Computed values

Crystal & Symmetry & Theory & Density of states N(E) averaged over approximately E_F ± 0.4 eV [states/eV per atom] & Γ-point frequency of the computational cell's topmost phonon branch [cm^-1] & Ta2Ni–Nb2Ni mixing energy (Fmmm endmembers as reference) [meV per atom] \\
\hline
Nb1 Ni1 Ta1 & Cmmm & HSE06 & 0.649 & 246.2 & -1.344 \\